r2SCAN + T-matrix and Boltzmann transport predicts that an Al interstitial in 4H-silicon carbide (4H polytype, charge +3, no free-carrier scattering, 1e20 defects/cm³, averaged over directions) (remark: this method missed its lab check on dopants that give free carriers; the defect's scattering is probably a little low) has a κ_lat at room temperature with defect-induced IFC changes alone (defect mass set to zero) of 293 W m-1 K-1.